Calculated properties

SiO2 on the polar faces of 4H-SiC (model 3), Si dangling bond (backed by three C) with P in place of the Si (charge 0; 0.5 Å into the 4H-SiC from the interface at the Si face (0001) of 4H-SiC; nearest its centre are P at 0.0 Å, C at 1.9 Å and C at 1.9 Å) in a stack
functional: PBEsol on HSE06 geometries
remark: atoms' shifts narrowly missed their lab check; one small model of the interface
initial-state contribution to the defect-induced C 1s binding-energy shift ΔEB, averaged over 3 atoms at a distance of 1.9 Å from the defect center: 0.43 eV
initial-state contribution to the defect-induced Si 2p binding-energy shift ΔEB, averaged over 2 atoms at a distance of 3.0 Å from the defect center: 0.05 eV
initial-state contribution to the defect-induced Si 2p binding-energy shift ΔEB, averaged over 2 atoms at a distance of 3.1 Å from the defect center: 0.05 eV
mean initial-state Si 2p core-electron binding energy shift (ΔCEBE) induced by the defect on 3 atoms lying 3.2 Å from its centre, the lower in value of 2 classes at that radius: -0.05 eV
initial-state contribution to the defect-induced Si 2p binding-energy shift ΔEB of an individual atom 3.2 Å from the defect center (algebraically higher of 2 distinct shifts at that distance): 0.07 eV
defect-induced initial-state O 1s CLS of a single atom at 3.2 Å from the centre of the defect: 0.00 eV